Simulation summary

| formula | system | functional | remark | result |
|---|---|---|---|---|
| aqueous-phase scission of the niobium–oxygen bond in NbO(OH)2-ONbO(OH)2 (a molecular model for Nb2O5) by HF | 3 added explicit waters, c(etchant) = 1 mol/L, via initial addition of the new group to the metal | ωB97M-V/SMD//B3LYP-D4 | this method missed its lab check; the metal has fewer neighbors than in many solids, so may react far more easily than its film; the metal may hold too few waters; ωB97M-V's barriers on metals are below measured ones; forms with a further bridge, which can be much lower, were left out | Δ‡G at 25 °C (greatest increase from the reactants or any preceding local minimum) 37.2 kJ mol⁻¹; log10(k$_{Eyring}$/s⁻¹) per bond at 25 °C with 1 mol/L etchant 6.3 |
| aqueous-phase reaction of NH$_2$O⁻ with Ge(OH)$_3$-GeH$_3$ (Ge cluster model) that breaks the Ge-Ge bond | 3 additional explicit H₂O, etchant at 1 mol L⁻¹, associative reaction path | PBE0-D3(BJ)/SMD//B3LYP-D4 | this method missed its lab check; ωB97M-V's barriers for Ge and SiGe are far above those from measured etch rates | Δ‡G at 25 °C (greatest increase from the reactants or any preceding local minimum) 85.3 kJ mol⁻¹; log10(k$_{Eyring}$/s⁻¹) per bond at 25 °C with 1 mol/L etchant -2.2 |
| cleavage of the Si–Si bond in the Si cluster model SiF$_3$-SiH$_2$SiH$_3$ by aqueous HF$_2$⁻ | 3 additional explicit water molecules, 1 M etchant, associative pathway, not the lowest path found | LC-ωPBE-D3(BJ)/SMD//B3LYP-D4 | this method missed its lab check; rough, as a constrained structure stands in for a saddle | Δ‡G at 25 °C (greatest increase from the reactants or any preceding local minimum) 77.6 kJ mol⁻¹ |
| aqueous Si(OH)$_3$-OSi(OH)$_3$ + HF reaction (Si–O cleavage, SiO$_2$ cluster model) | 4 additional explicit H₂O, etchant at 1 mol L⁻¹, associative reaction path | ωB97M-V/SMD//B3LYP-D4 | this method missed its lab check | Δ‡G at 25 °C (greatest increase from the reactants or any preceding local minimum) 56.8 kJ mol⁻¹; log10(k$_{Eyring}$/s⁻¹) per bond at 25 °C with 1 mol/L etchant 2.8; log_10 of the per-bond second-order Eyring rate constant (M⁻¹ s⁻¹) at 25 °C in the dilute limit 2.8 |
| aqueous cleavage of the Si-Si bond of SiH(OH)-SiH$_2$ in the ring SiH(OH)(SiH$_2$)$_5$ (a cluster model of amorphous silicon) by OH⁻ | 3 additional explicit H₂O, etchant at 1 mol L⁻¹, associative reaction path | LC-ωPBE-D3(BJ)/SMD//B3LYP-D4 | this method missed its lab check | Δ‡G at 25 °C (greatest increase from the reactants or any preceding local minimum) 57.0 kJ mol⁻¹; log10(k$_{Eyring}$/s⁻¹) per bond at 25 °C with 1 mol/L etchant 2.8 |
| aqueous cleavage of the Si-C bond of Si(OH)2-CH2 in the ring Si(OH)2CH2(SiH2CH2) (a cluster model of SiC or SiCO) by F⁻ | 3 additional explicit H₂O, etchant at 1 mol L⁻¹, associative reaction path | ωB97M-V/C-PCM//B3LYP-D4 | this method missed its lab check | Δ‡G at 25 °C (greatest increase from the reactants or any preceding local minimum) 64.1 kJ mol⁻¹; log10(k$_{Eyring}$/s⁻¹) per bond at 25 °C with 1 mol/L etchant 1.6 |
| the aqueous cleavage of the Si-O bond of Si(NH2)(OH)2-OSiH3 (a cluster model of silicon oxynitride) by HO2⁻ (keeping its O-O bond) | 3 further explicit waters, etchant at 1 mol/L, an alternative to the lowest path found, associative path | ωB97M-V/C-PCM//B3LYP-D4 | this method missed its lab check | Δ‡G at 25 °C (greatest increase from the reactants or any preceding local minimum) 52.6 kJ mol⁻¹ |
| the aqueous cleavage of the Si-Si bond of SiF2-Si on an edge of a ten-atom cage cut from silicon and capped with H, as on a (100) face (a cluster model of silicon) by water (helped by H3PO4) | 3 further explicit waters, etchant at 1 mol/L, associative path | r2SCAN-D4/SMD//B3LYP-D4 | this method missed its lab check | Δ‡G at 25 °C (greatest increase from the reactants or any preceding local minimum) 78.8 kJ mol⁻¹; log10(k$_{Eyring}$/s⁻¹) per bond at 25 °C with 1 mol/L etchant -1.0 |
| aqueous-phase Ge–Si bond scission by HF + H$_3$O⁺ in the SiGe model cluster GeH$_3$-SiH$_3$ | 3 further explicit waters, etchant at 1 mol/L, its parts already together, an alternative to the lowest path found, dissociative path | DLPNO-CCSD(T)/CBS//B3LYP-D4 plus ωB97M-V/SMD solvation | this method missed its lab check; rough, as a constrained structure stands in for a saddle; ωB97M-V's barriers for Ge and SiGe are far above those from measured etch rates | Δ‡G at 25 °C (greatest increase from the reactants or any preceding local minimum) 198.9 kJ mol⁻¹ |
| aqueous-phase attack of the HF$_2$⁻ ion that cleaves the Si–N bond of Si(NH$_2$)$_2$(OH)-NHSiH$_3$ (a cluster representing silicon nitride) | A-type (associative) path, +1 explicit H2O, 1 M etchant | ωB97M-V/C-PCM//B3LYP-D4 | this method missed its lab check; probably overstates the barrier, as another protonated group would leave first; with so few waters the barrier may be far off; ωB97M-V's Si-N barriers are far below those from measured etch rates | Δ‡G at 25 °C (greatest increase from the reactants or any preceding local minimum) 75.0 kJ mol⁻¹; log10(k$_{Eyring}$/s⁻¹) per bond at 25 °C with 1 mol/L etchant -0.3 |
| aqueous oxidation of the Si-Ge bond of SiH-Ge at a corner of a ten-atom cage cut from silicon and capped with H, as on a (111) face, with Si elsewhere (a cluster model of SiGe) by peracetic acid | one-step oxidation, [etchant] = 1 M, 3 extra explicit H2O | r2SCAN-D4/SMD//B3LYP-D4 | this method missed its lab check; ωB97M-V's barriers for Ge and SiGe are far above those from measured etch rates | Δ‡G at 25 °C (greatest increase from the reactants or any preceding local minimum) 79.8 kJ mol⁻¹; log10(k$_{Eyring}$/s⁻¹) per bond at 25 °C with 1 mol/L etchant -1.2 |
| the aqueous cleavage of the Si-O bond of SiF3-OSi(OH)3 (a cluster model of SiO2) by HO2⁻ (keeping its O-O bond) | 3 further explicit waters, etchant at 1 mol/L, an alternative to the lowest path found, associative path | PBE0-D3(BJ)/SMD//B3LYP-D4 | this method missed its lab check; the vibrations don't confirm a saddle | Δ‡G at 25 °C (greatest increase from the reactants or any preceding local minimum) 48.2 kJ mol⁻¹ |
| aqueous cleavage of the Si-Ge bond of SiH-Ge at a corner of a ten-atom cage cut from silicon and capped with H, as on a (111) face, with Si elsewhere (a cluster model of SiGe) by HF | 3 additional explicit H₂O, etchant at 1 mol L⁻¹, associative reaction path | PBE0-D3(BJ)/SMD//B3LYP-D4 | this method missed its lab check; rough, as its top isn't a saddle; ωB97M-V's barriers for Ge and SiGe are far above those from measured etch rates | Δ‡G at 25 °C (greatest increase from the reactants or any preceding local minimum) 119.8 kJ mol⁻¹; log10(k$_{Eyring}$/s⁻¹) per bond at 25 °C with 1 mol/L etchant -8.2 |
| aqueous oxidation of the Si-Si bond of SiH(OSiH3)(SiH3)-SiH3 (a cluster model of silicon's native oxide) by ClO⁻ | with 3 more explicit water molecules and 1 mol dm⁻³ etchant, oxidation in more than one step, not the most favourable route found | ωB97M-V/C-PCM//B3LYP-D4 | this method missed its lab check; only the oxidant's O transfer was searched, and its Cl transfer may be much faster | Δ‡G at 25 °C (greatest increase from the reactants or any preceding local minimum) 42.6 kJ mol⁻¹ |
| Si(NH$_2$)$_2$(OH)-NH$_2$ + NH$_4$⁺/HF$_2$⁻ reaction in water (Si–N cleavage, silicon nitride cluster model) | extra explicit H2O: 3, etchant: 1 mol/L, preassociated, mechanism: associative | r2SCAN-D4/SMD//B3LYP-D4 | this method missed its lab check; ωB97M-V's Si-N barriers are far below those from measured etch rates | Gibbs free energy of activation ΔG‡ at 25 °C for the greatest climb from the reactants or any previously reached minimum (whether or not on the path) 25.5 kJ mol⁻¹; log10 of the per-bond transition state theory rate in s⁻¹ at 25 °C with 1 M preformed etchant complex 8.3 |
| aqueous oxidation of the Si-Sb bond of SiH2(OH)-SbH2 (a cluster model of antimony-doped silicon) by peracetic acid with HF | 3 additional explicit water molecules, 1 M preassociated etchant, single-step oxidation | r2SCAN-D4/SMD//B3LYP-D4 | this method missed its lab check | Δ‡G at 25 °C (greatest increase from the reactants or any preceding local minimum) 57.4 kJ mol⁻¹; log10 of the per-bond transition state theory rate in s⁻¹ at 25 °C with 1 M preformed etchant complex 2.7 |
| Si(OH)$_3$-OAs(OH)$_2$ + H$_2$F$_3$⁻ reaction in water (Si–O cleavage, cluster model of arsenic-doped oxide) | 3 additional explicit H₂O, etchant at 1 mol L⁻¹, associative reaction path | ωB97M-V/C-PCM//B3LYP-D4 | this method missed its lab check | Δ‡G at 25 °C (greatest increase from the reactants or any preceding local minimum) 48.2 kJ mol⁻¹; log10(k$_{Eyring}$/s⁻¹) per bond at 25 °C with 1 mol/L etchant 4.3 |
| cleavage of the Si–Si bond in the Si cluster model SiH$_2$(SiH$_3$)-SiH$_3$ by aqueous HF$_2$⁻ | 2 additional explicit water molecules, 1 M etchant, associative pathway, not the lowest path found | LC-ωPBE-D3(BJ)/SMD//B3LYP-D4 | this method missed its lab check | Δ‡G at 25 °C (greatest increase from the reactants or any preceding local minimum) 119.3 kJ mol⁻¹ |
| aqueous cleavage of the Si-Si bond of SiH(OSiH3)(SiH3)-SiH3 (a cluster model of silicon's native oxide) by HF2⁻ with NH4⁺ | extra explicit H2O: 3, etchant: 1 mol/L, preassociated, mechanism: associative | r2SCAN-D4/SMD//B3LYP-D4 | this method missed its lab check; B3LYP-D4 and ωB97M-V disagree, so the saddle may be misplaced | Δ‡G at 25 °C (greatest increase from the reactants or any preceding local minimum) 82.9 kJ mol⁻¹; log10 of the per-bond transition state theory rate in s⁻¹ at 25 °C with 1 M preformed etchant complex -1.7 |
| aqueous-phase B–O bond breaking in the B(OH)F-OSi(OH)$_3$ borosilicate-glass cluster model by two molecules of HF | extra explicit H2O: 3, etchant: 1 mol/L, preassociated, mechanism: associative | r2SCAN-D4/SMD//B3LYP-D4 | this method missed its lab check; rough, as its top isn't a saddle; a lower path may exist | Δ‡G at 25 °C (greatest increase from the reactants or any preceding local minimum) 45.2 kJ mol⁻¹; log10 of the per-bond transition state theory rate in s⁻¹ at 25 °C with 1 M preformed etchant complex 4.9 |
| the aqueous cleavage of the Si-N bond of Si(NHSiH3)2(OH)-NHSiH3 (a cluster model of silicon nitride) by H2O2 (keeping its O-O bond) | 3 further explicit waters, etchant at 1 mol/L, an alternative to the lowest path found, associative path | LC-ωPBE-D3(BJ)/SMD//B3LYP-D4 | this method missed its lab check; ωB97M-V's Si-N barriers are far below those from measured etch rates | Δ‡G at 25 °C (greatest increase from the reactants or any preceding local minimum) 99.5 kJ mol⁻¹ |
| water attack facilitated by NH$_3$(aq) on the SiN_x model cluster Si(NH$_2$)F$_2$-N(SiH$_3$)$_2$ with rupture of the Si–N bond | 3 additional explicit H₂O, etchant at 1 mol L⁻¹, associative reaction path | PBE0-D3(BJ)/SMD//B3LYP-D4 | this method missed its lab check; ωB97M-V's Si-N barriers are far below those from measured etch rates | Δ‡G at 25 °C (greatest increase from the reactants or any preceding local minimum) 34.3 kJ mol⁻¹; log10(k$_{Eyring}$/s⁻¹) per bond at 25 °C with 1 mol/L etchant 6.8 |
| germanium Ge-Ge bond oxidation (aqueous, oxidizer H$_2$SO$_5$, cluster model Ge(GeH$_3$)$_2$(OH)-GeH$_3$) | 3 additional explicit water molecules, 1 M preassociated etchant, single-step oxidation | ωB97M-V/SMD//B3LYP-D4 | this method missed its lab check; B3LYP-D4 and ωB97M-V disagree, so the saddle may be misplaced; probably too high, as this functional overestimates saddles with a long O-O bond; ωB97M-V's barriers for Ge and SiGe are far above those from measured etch rates | Δ‡G at 25 °C (greatest increase from the reactants or any preceding local minimum) 107.7 kJ mol⁻¹; log10 of the per-bond transition state theory rate in s⁻¹ at 25 °C with 1 M preformed etchant complex -6.1 |
| the aqueous cleavage of the Si-N bond of Si(NH2)3-N(SiH3)2 (a cluster model of silicon nitride) by HF with H3PO4 | 3 further explicit waters, etchant at 1 mol/L, its parts already together, a second alternative to the lowest path found, associative path | ωB97M-V/C-PCM//B3LYP-D4 | this method missed its lab check; rough, as a constrained structure stands in for a saddle; ωB97M-V's Si-N barriers are far below those from measured etch rates | Δ‡G at 25 °C (greatest increase from the reactants or any preceding local minimum) 124.1 kJ mol⁻¹ |